O/Ta/Nb/Ta(110)
functional: BEEF-vdW (Quantum ESPRESSO, free layers: 2, layers: 4, spin orbit: False)
adsorption energy of oxygen at a coverage of 1/4 ML: -4.91 eV
work function shift at 1/4 ML coverage: -0.25 eV

platinum (111) surface with adsorbed O atoms
functional: r2SCAN (our DFT code)
adsorption energy of oxygen at a coverage of 1/4 ML: -1.36 eV
differential O adsorption energy from 1/4 to 1/2 ML: -0.753 eV
adsorption energy of oxygen on increasing the coverage from 1/2 to 1 ML: 0.381 eV
work function shift at 1/4 ML coverage: 0.15 eV
out-of-plane O vibration frequency at 1/4 monolayer: 464 cm⁻¹

oxygen on a monolayer of Ir on Cu(111) at +6% strain
functional: the mean of r2SCAN and BEEF-vdW
adsorption energy of oxygen at a coverage of 1/4 ML: -1.90 eV
differential O adsorption energy from 1/4 to 1/2 ML: -1.29 eV
adsorption energy of oxygen on increasing the coverage from 1/2 to 1 ML: -0.232 eV
work function shift at 1/4 ML coverage: 0.15 eV
out-of-plane O vibration frequency at 1/4 monolayer: 532 cm⁻¹
energy change on swapping the surface and subsurface layers under oxygen: -0.056 eV/atom

oxygen chemisorbed on a one-atom-thick nickel overlayer on the (0001) face of ruthenium at -2.5 percent strain
functional: the mean of r2SCAN and BEEF-vdW
adsorption energy of oxygen at a coverage of 1/4 ML: -2.58 eV
differential O adsorption energy from 1/4 to 1/2 ML: -1.98 eV
adsorption energy of oxygen on increasing the coverage from 1/2 to 1 ML: -0.594 eV
work function shift at 1/4 ML coverage: 0.77 eV
out-of-plane O vibration frequency at 1/4 monolayer: 438 cm⁻¹
energy change on swapping the surface and subsurface layers under oxygen: 0.21 eV/atom

O/Th(111) (ε = -3%)
functional: the mean of r2SCAN and BEEF-vdW
adsorption energy of oxygen at a coverage of 1/4 ML: -5.23 eV
differential O adsorption energy from 1/4 to 1/2 ML: -5.18 eV
work function shift at 1/4 ML coverage: -0.00028 eV
out-of-plane O vibration frequency at 1/4 monolayer: 337 cm⁻¹
energy change on swapping the surface and subsurface layers under oxygen: 0.00 eV/atom

O/Be/Ni/Be(0001)
functional: PET-MAD (a learned potential)
adsorption energy of oxygen at a coverage of 1/4 ML: -5.01 eV
differential O adsorption energy from 1/4 to 1/2 ML: -4.82 eV
adsorption energy of oxygen on increasing the coverage from 1/2 to 1 ML: -2.57 eV
out-of-plane O vibration frequency at 1/4 monolayer: 503 cm⁻¹

O on the Pd(111)-supported Re monolayer with an interlayer of Ir (slab strained by -4%)
functional: PET-MAD (a learned potential, free layers: 4, layers: 7)
adsorption energy of oxygen at a coverage of 1/4 ML: -3.82 eV
differential O adsorption energy from 1/4 to 1/2 ML: -3.90 eV
adsorption energy of oxygen on increasing the coverage from 1/2 to 1 ML: -3.59 eV
out-of-plane O vibration frequency at 1/4 monolayer: 545 cm⁻¹

O/Mo(110) (ε = +0.8%)
functional: BEEF-vdW (VASP, free layers: 2, layers: 4)
adsorption energy of oxygen at a coverage of 1/4 ML: -4.09 eV
differential O adsorption energy from 1/4 to 1/2 ML: -3.80 eV
adsorption energy of oxygen on increasing the coverage from 1/2 to 1 ML: -3.27 eV
out-of-plane O vibration frequency at 1/4 monolayer: 463 cm⁻¹